Computed values

ordered Al₀.₅Ga₃.₅CO₄ in P1 by PBEsol -> ΔE_mix vs. Cmc21 Al₄CO₄ and Cmc21 Ga₄CO₄ 2.914 meV/atom